Simulation summary

Task: estimate the r2SCAN on r2SCAN+rVV10 geometries result for a surface O atom (bonded to H and 2 Mg, and to Mo of the adsorbate; donating 2 H bonds to O; 0.5 Å above the adsorbate-free surface's top heavy atom) beside intact adsorbed MoO2Cl2 on MgO(111) (hydroxylated, bridging OH: 13.1 nm⁻²) (adsorbate coverage of 1.09 per nm²) (remark: a bond of the surface opens).
Answer: ground-state Bader charge of O -1.36 e and Bader charge of O with the core hole (hole charge included) -0.89 e